{"compound": "amorphous Ga-Zn oxide (Ga:Zn = 5:1)", "system": "Ga atom (bonded to 5 O; 3.73 Å from the defect) at interstitial H (charge +1; as a hydroxyl; nearest metals Ga at 2.5 Å, Ga at 2.5 Å, Ga at 2.8 Å, Zn at 3.1 Å and Zn at 3.3 Å)", "method": "LAK on r2SCAN geometries", "remark": "such values missed their lab check; a learned potential made the glass; the sign means little, as η is near 1", "NQCC C_Q for Ga-71 [MHz]": -23.2}
{"compound": "amorphous phase of In₂O₃", "system": "reaction In-O + CH3OH → In-OCH3 + H-O of one molecule with one In-O bond, one representative scissile bond (2.19 Å), attacked In centre bound to 6 O, leaving-group O bound to 4 In at 97°, 98° and 99° to the scissile bond", "method": "r2SCAN+rVV10", "remark": "a learned potential made the glass; other bonds change too; the molecule splits at another bond first; the attacked bond doesn't fully break", "ZPE-corrected minus uncorrected reaction energy (both measured from the free gas and the empty glass) [eV]": 0.11}
{"compound": "the reaction N2H4* → 2 NH2* on Ru(10-15) precovered with 1.2 dmpd per nm²", "system": "1.69 nm² cell, dmpd: 2,4-dimethylpentadienyl", "method": "r2SCAN+rVV10//rev-vdW-DF2", "remark": "the same calculation in rev-vdW-DF2 missed its lab check on clean surfaces' barriers", "barrier height from the adsorbed reactant to the transition state [eV]": 0.48, "activation energy of the reverse reaction from the separately adsorbed products [eV]": 3.07}
{"compound": "formation of IrH(CH₂CHCH₂)(SiH₃)(CO)₃ from Ir(CH₂CHCH₂)(CO)₃ and SiH₄ by gas-phase oxidative addition", "method": "ωB97M-V//ωB97X-D3(BJ)", "remark": "this method missed its lab check on transition metals' reaction enthalpies", "enthalpy of reaction at 298 K [kJ/mol]": -46.3, "reaction Gibbs energy ΔrG at 100 °C and 1 bar [kJ/mol]": 3.2, "reaction Gibbs energy ΔrG at 200 °C and 1 bar [kJ/mol]": 16.8, "reaction Gibbs energy ΔrG at 300 °C and 1 bar [kJ/mol]": 30.2, "reaction Gibbs energy ΔrG at 400 °C and 1 bar [kJ/mol]": 43.6}
{"compound": "sinoite (disilicon dinitride oxide)", "system": "F at the O position (FO), total magnetization (μB): 0 for q = +1, 1 for q = 0", "method": "HISS", "remark": "one charge is never the lowest (negative U); one vibration describes it poorly; from an extrapolated curve; such values missed their lab check", "electron–phonon coupling strength (Huang–Rhys factor) in charge state 0, from the geometry of charge state +1": 77}
{"compound": "O vacancy with added NH near the interface of nitrided SiO2 on the polar faces of 4H-SiC", "system": "0.9 Å into the amorphous SiO₂ from interface 1, the Si face, (0001), of 4H-SiC against nitrided SiO₂", "method": "TASK", "remark": "one site in one model; shallow levels aren't counted; the passivant doesn't stay bonded at the defect; includes a wider rearrangement of the stack; its rebonding leaves an atom further out short of a bond", "stable charge state in the p-type limit (EF at the top of the 4H-SiC valence band) [e]": 2, "equilibrium charge state at EF = EC in 4H-SiC [e]": -2}
{"compound": "a free-standing (111) film of 5 cation layers cut from cubic (fluorite, Fm-3m) CeO2", "system": "with 3 NH3 taken up on each face per 51 Å² cell", "method": "LDA on r2SCAN+rVV10 geometries", "remark": "not checked against measurements", "E_surf (mean of both faces, relative to the crystal and free NH3 at 0 K) [J/m2]": 0.30, "excess energy over bulk cubic fluorite (Fm-3m) and gas-phase NH₃ at 0 K [meV per cation]": 94.2, "binding energy per adsorbed NH₃ relative to the pristine film (negative for favorable binding) [eV]": -0.768}
{"compound": "the reaction Si3H8* → SiH3SiH2SiH2* + H* on Si-terminated tetragonal MoSi2(112) precovered with 6.5 Br per nm²", "system": "1.24 nm² cell", "method": "optB88-vdW//rev-vdW-DF2", "remark": "the same calculation in rev-vdW-DF2 missed its lab check on clean surfaces' barriers; the layer has a lower arrangement that the search missed; the surface itself rearranges; the layer rearranges into a higher form than its reference, and a lower one may exist; it binds differently on the clean surface", "transition-state energy relative to that on the clean surface, both referenced to the gas phase [eV]": 0.82}
{"compound": "a 3-atom Ta cluster on Pt(111)", "system": "lowest form found, unreacted with the surface", "method": "r2SCAN+rVV10", "remark": "this method missed its lab check; rests on an intact structure that is metastable against reacting with the surface; the program warned about an electronic state", "island binding energy per atom with respect to well-separated adatoms (> 0 if bound) [eV]": -0.54, "energy cost of splitting off one atom as an isolated adatom [eV]": -0.66, "per-atom energy with the bulk metal as zero [eV]": 0.53, "mean adsorption energy per atom relative to free atoms (positive = exothermic) [eV]": 7.77}
{"compound": "gas-phase dissociative ionization e⁻ + Ti(NMe2)3(OSiH3) → Ti(NMe2)2(OSiH3) + NMe2⁺ (rearranged) + 2 e⁻", "method": "ωB97M-V//ωB97X-D3(BJ)", "remark": "not checked against measurements", "thermodynamic threshold energy at 0 K [eV]": 8.95}
{"compound": "clean α-Al₂O₃(0001)", "system": "surface O atom (bonded to 3 Al, and to Sn of the adsorbate; 0.1 Å below the adsorbate-free surface's top heavy atom; one of 2 alike) beside intact adsorbed SnCl4, coverage = 0.73/nm2", "method": "r2SCAN on r2SCAN+rVV10 geometries", "remark": "partly dissociated, with a bond stretched by over 18%; at best metastable, as a reacted form is lower", "Bader charge on O in the ground state [e]": -1.56, "Bader atomic charge q(O) in the core-hole final state, hole charge counted [e]": -0.93}
{"compound": "HfO₂ capping SiO₂ on Si(001) (model 2)", "system": "Si dangling bond (backed by two Si and one O) with added F (charge 0; at the Si/SiO2 interface at the channel's lower face; nearest its centre are Si at 0.8 Å, F at 0.8 Å and O at 2.0 Å) in a stack", "method": "PBEsol on HSE06 geometries", "remark": "atoms' shifts narrowly missed their lab check; one small model of the interface", "defect-induced initial-state Si 2p core-level shift for one atom 0.8 Å from the defect center [eV]": 0.61, "defect-induced initial-state O 1s core-level shift for one atom 2.0 Å from the defect center [eV]": 0.11, "defect-induced Si 2p XPS binding energy shift in the initial-state approximation, averaged over 2 atoms located 2.7 Å from the center of the defect [eV]": -0.01, "defect-induced initial-state Si 2p core-level shift for one atom 3.7 Å from the defect center [eV]": 0.06, "defect-induced initial-state O 1s core-level shift for one atom 3.7 Å from the defect center [eV]": 0.00, "defect-induced O 1s XPS binding energy shift in the initial-state approximation, averaged over 2 atoms located 3.8 Å from the center of the defect [eV]": -0.01}
{"compound": "wurtzite aluminum nitride", "system": "Ge at the Al position adjacent to Ge at the Al position (GeAl–GeAl), charge +1, spin 1/2, about Cs symmetry, nucleus: Al with 4 N at 1.87 to 1.89 Å, 3.17 Å from the atom with the most spin, mean of 2 alike", "method": "DD-PBE0 on HSE06 geometries", "remark": "this charge is never the stable one; the isotropic part lacks core polarization", "²⁷Al isotropic hyperfine coupling constant [MHz]": -8.96, "b(²⁷Al) = (A∥ − A_iso)/2 [MHz]": -0.36}
{"compound": "tantalum substituted for silicon at the coincidence interface between silicon-terminated CoSi₂(111) and nitrogen-terminated WC-structured TaN(0001)", "system": "A = 0.86 nm² per solute, coincidence lattice of 7:12 surface meshes, azimuthal rotation 10.9°, TaN strained by -2.2% and -2.2%", "method": "RPBE", "remark": "the same calculation in r2SCAN missed its lab check; an idealized interface, with no sites tried inside the TaN; a lower structure may exist; the clean interface may be only metastable; the conductor would break within itself first; the fracture surfaces are metastable", "free-surface minus interface segregation energy per solute atom (Rice-Wang, negative = embrittling), with the solute on the TaN fracture surface [eV]": 0.04}
{"compound": "chd* → cyclo[CH₂CHCHCHCHCH]* + H* on Ir(111) at a PF₃ precoverage of 2.9 nm⁻²", "system": "1.03 nm² cell, chd: 1,3-cyclohexadiene", "method": "rev-vdW-DF2", "C-H bond length in the transition state (breaking bond) [Å]": 1.52, "TS imaginary mode frequency with a frozen slab (absolute value) [1/cm]": 782, "Bader charge on the adsorbate in the transition state (net) [e]": 0.00, "ZPE correction to Ea,fwd [eV]": -0.11}
{"compound": "zinc-blende gallium phosphide", "system": "Mg at the Ga position adjacent to Mg at the Ga position (MgGa–MgGa), charge -1, spin 1/2, about C2v symmetry, nucleus: P with 4 Ga at 2.36 to 2.37 Å, 7.71 Å from the atom with the most spin, mean of 2 alike", "method": "DD-PBE0 on HSE06 geometries", "remark": "probably depends on the cell's size; the isotropic part lacks core polarization", "isotropic ³¹P hyperfine coupling constant [MHz]": 6.59, "dipolar ³¹P hyperfine coupling T (A∥ = A_iso + 2T) [MHz]": 10.7}
{"compound": "calcium-doped ZnS, hexagonal BN-like polymorph with planarity enforced, 16.7% cation-site doping", "system": "unstressed, disorder represented by a single Zn₄₀Ca₈S₄₈ quasirandom cell", "method": "r2SCAN meta-GGA", "remark": "not checked against measurements", "ΔE vs. wurtzite (B4) [meV per formula unit]": 241.4}
{"compound": "a shorted capacitor of wurtzite Al0.86Sc0.14N (0001) between V-ended VN(111) electrodes", "system": "8 cation planes thick, ordered alloy with zigzag chains of the rarer cation, rock-salt VN strained to fit the film, abrupt single-domain model", "method": "r2SCAN+rVV10", "remark": "the same calculation in HSE06 missed its lab check", "EC − EF at the interface that the polarisation points away from [eV]": 1.13, "electron Schottky barrier height with polarization pointing toward the interface [eV]": 2.10, "p-type SBH (polarization away from the interface) [eV]": 2.80, "hole injection barrier at the electrode to which the polarization points [eV]": 1.83}
{"compound": "gas-phase electron-impact dissociative ionization e + CoBr(CO)₃ → CoBr(CO)₂⁺ + CO + 2e", "method": "CCSD(T)//ωB97X-D3(BJ)", "remark": "not checked against measurements; some of this molecule's thresholds have a large triples correction; a ground state's spin is unsure", "thermodynamic threshold energy at 0 K [eV]": 9.71}
{"compound": "clean (111) surface of copper", "system": "one impact of a neutral 35 eV Ar atom, arriving at 90° to the surface plane, directed at a point 0.1 Å from the center of the broadest gap among the uppermost atoms, line of approach 1.36 and 1.47 Å from two top copper atoms, target at 0 K, depths beneath the host's outermost atom, negative toward the vacuum", "method": "r2SCAN molecular dynamics", "remark": "one trajectory, not a mean", "slab kinetic energy at 27.8 fs [eV]": 4.05, "slab kinetic energy at 41.2 fs [eV]": 18.92, "slab kinetic energy at 113.6 fs [eV]": 9.37, "slab kinetic energy at 158.6 fs [eV]": 8.18, "slab kinetic energy at 197.5 fs [eV]": 8.67, "slab kinetic energy at 235.5 fs [eV]": 6.93}
{"compound": "a single Mo adatom on Al(111) with Ru in a quarter of its top layer", "method": "RPBE", "remark": "not checked against measurements; the adatom is only metastable, as it can enter the surface; a lower route may have been missed; a lower site may have been missed; the adatom is metastable, as it's lower once it enters or rearranges the surface; the adatom is partly embedded, or the surface buckles under it; functionals disagree on its spin; the added element's arrangement is assumed", "exchange diffusion barrier with a surface atom [eV]": 0.054}
{"compound": "a-InGaZnO (In:Ga:Zn = 1:1:2)", "system": "O atom (bonded to 2 In and 2 Zn; 2.64 Å from the defect) at an O vacancy holding one H (charge +1; as H on metal; the missing O was bonded to 1 In, 1 Ga and 2 Zn; nearest metals Ga at 1.8 Å, Zn at 2.2 Å, In at 2.5 Å, Zn at 2.9 Å and Ga at 3.2 Å)", "method": "LAK on r2SCAN geometries", "remark": "such values missed their lab check; a learned potential made the glass", "oxygen-17 quadrupolar coupling C_Q [MHz]": -2.54}
{"compound": "Al7BN8", "space_group": "Cm", "system": "Ag on B's site, an ordered alloy", "method": "r2SCAN meta-GGA", "remark": "the spin is unsure", "number of unpaired electrons in the -1 charge state": 1, "number of unpaired electrons in the -2 charge state": 0.0, "m_loc(Ag), q = -1, PAW-sphere projection [μ_B]": 0.27}
{"compound": "Si(100)-(2×1), with one F on each dimer atom", "system": "surface F atom (bonded to Si of the adsorbate; 0.1 Å below the adsorbate-free surface's top heavy atom) beside reacted trisilylamine (split into FH8NSi3 (with F from the slab, with no bond to the surface) and H (on Si)), coverage 0.85 per nm²", "method": "r2SCAN ΔSCF on r2SCAN+rVV10 geometries", "remark": "its lab check passed, but had no case like this; other products may be lower", "F 1s core ionization energy (relative to the vacuum level of the surface with no adsorbate, calibrated using one experimental peak) [eV]": 691.90}
{"compound": "cubic scandium oxide", "space_group": "Ia3̄, #206", "system": "interstitial Co (Coᵢ), ground-state configuration along the migration path", "method": "HSE06 hybrid DFT", "remark": "not checked against measurements", "relaxation volume of the defect with charge +1, electron chemical potential at the VBM [Å^3]": 6.1, "relaxation volume of the defect with charge +1, electron chemical potential at the CBM [Å^3]": 7.4}
{"compound": "P_Si substituent at a Si dangling-bond site with three N back-bonds near the Si₃N₄/polar-Al₀.₂₅Ga₀.₇₅N interfaces", "system": "a-Si₃N₄/Al₀.₂₅Ga₀.₇₅N(0001̄) N-face, interface 2, 5.1 Å into the a-Si₃N₄", "method": "HISS", "remark": "one site in one model; not checked against measurements", "passivation reaction energy (negative if exothermic) exchanging atoms with black P and Si (Fermi level at mid-gap of Al0.25Ga0.75N) [eV]": -0.16}
{"compound": "a-InGaZnO (In:Ga:Zn = 3:2:1)", "system": "Ga atom (bonded to 4 O; to 5 O without the defect; 3.77 Å from the defect) at interstitial H (charge -1; as H on metal; nearest metals Zn at 1.7 Å, In at 2.0 Å, Ga at 3.0 Å, In at 3.3 Å and Zn at 3.4 Å)", "method": "LAK on r2SCAN geometries", "remark": "such values missed their lab check; a learned potential made the glass; usually not the lowest form at this charge; includes a lasting rearrangement of the glass", "NQCC C_Q for Ga-71 [MHz]": 14.2}
{"compound": "ZnO (wurtzite), Co content 4.17% of cation sites", "system": "zero stress, single Zn₄₆Co₂O₄₈ SQS, homogeneous polarization switching via the nonpolar h-BN-like phase", "method": "r2SCAN+rVV10", "volume per cation at the transition state [Å^3]": 22.39, "(c/a)_TS": 1.301}
{"compound": "the reaction Rh(hfac)(CO)2* → Rh(CF3C(O)CC(CF3)O)(CO)2* + H* on Rh(111) precovered with 11.4 Al per nm²", "system": "1.57 nm² cell, hfac: hexafluoroacetylacetonate", "method": "rev-vdW-DF2", "remark": "this method missed its lab check on clean surfaces' barriers; the layer has a lower arrangement that the search missed; the surface itself rearranges; the layer rearranges into a higher form than its reference, and a lower one may exist; the search may have missed a lower arrangement of the layer", "ETS relative to the gas-phase reactant [eV]": -3.15}
{"compound": "monoclinic zirconia", "space_group": "P2₁/c, #14", "system": "La at the Zr position adjacent to Si at the Zr position (LaZr–SiZr), charge 0, spin 1/2, about C1 symmetry, nucleus: Zr with 7 O at 2.03 to 2.24 Å, 2.22 Å from the atom with the most spin", "method": "r2SCAN on HSE06 geometries", "remark": "a lower, rearranged state exists", "CQ(⁹¹Zr) [MHz]": 30.0, "Voronoi atomic spin population ρ [electrons]": -0.009}
{"compound": "boron nitride (BN)", "space_group": "F4̄3m, #216", "system": "antisite B on the N sublattice (BN), charge -1, spin 1/2, about C3v symmetry, nucleus: B with 3 N at 1.57 to 1.59 Å and 1 B at 1.60 Å, 1.6 Å from the atom with the most spin, mean of 3 alike", "method": "PBEsol on HSE06 geometries", "isotropic component of the boron-11 hyperfine interaction [MHz]": 5.45, "A_dip(¹¹B) (A∥ = A_iso + 2A_dip) [MHz]": 3.78, "CQ(¹¹B) [MHz]": -2.55, "Voronoi atomic spin population ρ [electrons]": 0.028}
{"compound": "beta-gallium oxide", "space_group": "C2/m, #12", "system": "Ca at the Ga position adjacent to Li at the Ga position (CaGa–LiGa), charge -1, on the Ga site with 4 O at 1.84 to 1.87 Å and the Ga site with 6 O at 1.94 to 2.07 Å, atom: Li with 4 O at 1.79 to 1.92 Å, part of the defect", "method": "r2SCAN meta-GGA", "ground-state Bader charge of Li [e]": 0.84}